crystal, symmetry, system, functional, remark, result
baddeleyite (ZrO2), -, "Ge_{Zr}, charge +1, spin 1/2, about C1 symmetry, nucleus: Zr with 7 O at 2.02 to 2.29 Å, 2.14 Å from the atom with the most spin", PBEsol on HSE06 geometries, -, quadrupole coupling eQVzz/h of ⁹¹Zr -24.2 MHz; net spin on the atom (in its Voronoi cell) -0.011 electrons
P substituting for Te in free-standing monolayer GaTe, -, -, HSE, "such sites, shapes and spins missed their lab check", "net spin moment (charge -1) 0.0 μB; distance from the P atom to its nearest neighbour, Ga (charge -1) 2.36 Å; Bader charge of the P atom (charge -1) -0.84 e"
CdI2-type HfS2, -, Mg_{i}, HSE06 + a hydrogenic model with r2SCAN's band mass, a lower state may be missing; this method missed its lab check, transition level above valence band (+2/+1) 1.74 eV; transition level below conduction band (+2/+1) 0.10 eV; transition level above valence band (+1/0) 1.81 eV; transition level below conduction band (+1/0) 0.02 eV
"aqueous conversion of [Cu(C4H5O6)(H2O)5]⁺ (octahedral, doublet, ligand bound by 1 carboxyl O, protonated at alcohol O ×2 and carboxyl O) to [Cu(C4H5O6)(H2O)3]⁺ (octahedral, doublet, ligand bound by 1 alcohol OH and 2 carboxyl O, protonated at alcohol O, carboxyl O and coordinated alcohol O)", -, "balanced by liquid water; ligand, in any protonation state: L-tartrate", r2SCAN-D4/SMD//B3LYP-D4 with no outer waters, not checked against measurements, standard Gibbs energy change at 25 °C 2.9 kJ/mol
gas-phase dissociation OtBu → Me2CO + CH3, -, parent molecule: tert-butoxyl radical, r2SCAN-D4//ωB97X-D3(BJ), not checked against measurements, bond dissociation energy at 0 K 0.06 eV
the gas-phase dissociative ionization e⁻ + AlBr → Al⁺ + Br + 2 e⁻, -, -, B2GP-PLYP-D3(BJ)//ωB97X-D3(BJ), not checked against measurements, thermochemical threshold energy at 0 K 10.36 eV
diamond cubic Si, Fd-3m, "V on Si's site, charge -1, 2 unpaired electrons, no free-carrier scattering, 1e20 defects/cm³", PBEsol (partly with r2SCAN force constants) + T-matrix and Boltzmann transport, "the same calculation in r2SCAN missed its lab check on dopants that give free carriers; leaves out scattering by the defect's spin or reorientation; from a small supercell, whose images affect the defect strongly", mean phonon-defect scattering rate from the force-constant change alone (1 THz) 0.31 ns⁻¹; mean phonon-defect scattering rate from the force-constant change alone (1.5 THz) 1.8 ns⁻¹; mean phonon-defect scattering rate from the force-constant change alone (2 THz) 7.5 ns⁻¹; mean phonon-defect scattering rate from the force-constant change alone (3 THz) 280 ns⁻¹; mean phonon-defect scattering rate from the force-constant change alone (4 THz) 150 ns⁻¹; mean phonon-defect scattering rate from the force-constant change alone (6 THz) 100 ns⁻¹
individual Rh ad-atom on Rh(111) whose topmost layer has one in four atoms replaced by In, -, -, GGA-PBEsol, the added element's arrangement is assumed, distance to the nearest Rh atom (at its lowest site) 2.49 Å; height above the clean surface's outermost atom (at its lowest site) 1.46 Å; Bader charge (at its lowest site) -0.09 e; magnitude of its Hirshfeld spin moment (at its lowest site) 0.00 μB